r²SCAN predicts that the Sn_{Ga}-Be_{Ga} complex in wurtzite gallium nitride (in its lowest form at each charge) (remark: not checked against measurements) has a relaxation volume ΔV_rel of the 0 charge state of -0.8 Å³, a dE_f/dε for biaxial strain in the (001) plane, tension positive, q = 0 of 10 meV/%, a lowest slope of formation energy vs. tensile strain among defect orientations, uniaxial stress along [100], charge 0 of 2 meV/% and a dE_f/dε for uniaxial stress ∥ [100] (ε > 0 in tension, q = 0, max. over orientations) of 7 meV/%.